First-principles data

With PBEsol, we obtain for PbNa2GeSe4 (Cm) (+2.25% biaxial strain in (010), no Poisson relaxation) a strain energy Es of 4.779 meV atom⁻¹ and an average of the two in-plane principal stresses (tension taken as positive) of 1.166 GPa.
With HSE06, we obtain for AlGaMgSeSTe2 (P1) (+1.5% (010) biaxial strain) a calculated direct band gap of 2.743 eV.